GGA-PBE run on Ti4Al2CN in P-3m1, +2.25% biaxial strain in the (0001) plane finished: average DOS within approximately ±0.2 eV of the Fermi level = 0.429 states/eV per atom, strain energy per atom = 11.36 meV/atom, mean biaxial stress (tension positive) = 6.240 GPa
rev-vdW-DF2 run on SnPbSeTe in Pmn21, at 3 GPa finished: mean atomic volume = 28.6 Å³ per atom